compound	case	method	remark	energy change on moving the solute from a substitutional site in bulk Ru to the most stable segregation site [eV]
molybdenum at the (10-13)[1-210] symmetric tilt grain boundary in hcp ruthenium	1 solute atom per 0.67 nm²	RPBE	the same calculation in r2SCAN missed its lab check	-0.23